First-principles data

* Mo2TiHf3C4N2 (C2, No. 5): MACE-MPA-0 (machine-learned potential) (remark: doubtful: the cell and its end members may not have kept one structure) mixing energy relative to Hf2MoC2N and Ti2MoC2N in the Imm2 structure 6.928 meV/atom
* Al2Ga3In2Sb7 (Imm2, No. 44), neutral In on the Al site (InAl) (site 2 of 2), 28-atom supercell, referenced to the pure elements: hybrid DFT (HSE06) (remark: doubtful: it includes the strain energy of another functional's geometry) formation enthalpy 0.15 eV
* Zn2CdSTe2(100) surface (I-4m2, No. 119), film thickness 6.3 Å: r²SCAN+D3(BJ)-ATM valence band maximum below the vacuum level 5.30 eV
* CaCo2B2N (I4/mmm), (100) surface, 3.4 Å film: hybrid DFT (HSE06) magnetization M 0.57 μB/atom
* AgAuP2O4 (Pm): HSE06+D3(BJ) (remark: doubtful: it includes the strain energy of another functional's geometry) heat of formation -1.12 eV per atom
* NbRbCsI6 (F-43m, No. 216): PET-OMAD-S (machine-learned potential) cell volume per atom 39.6 Å^3/atom
* Al2RhIr(110) surface (Fm-3m, No. 225), film thickness 4.2 Å: sX-LDA density of electronic states g(E) within roughly 0.2 eV on either side of the Fermi level 0.398 states/eV per atom
* WNbTa2S8 (P3m1, No. 156), Sb-on-Ta substitution (SbTa) (site 2 of 2), sublattice concentration 1/6: DFT (LDA) density of electronic states g(E) within roughly 0.4 eV on either side of the Fermi level 0.475 states/eV per atom
* Ni5Nb3Sb5 (P1, No. 1): DFT (r2SCAN) lattice constant a 5.945 angstrom, unit cell dimension b 7.165 angstrom, lattice constant c 7.206 angstrom
* Sb2AsS2 (C2/m, No. 12), isolated sheet, 1L nanosheet: r²SCAN+D3(BJ)+SOC valence band maximum below the vacuum level 4.60 eV
* Ba10AsP5 (Amm2, No. 38): PET-MAD-S 1.6 (machine-learned potential) heat of formation -1.19 eV per atom
* BiLaRb2S4 (P2/m, No. 10), neutral Bi on the La site (BiLa), supercell of 32 atoms: DFT-PBEsol calculated width of the largest electronic gap close to EF 1.866 eV, calculated occupied-unoccupied gap 1.866 eV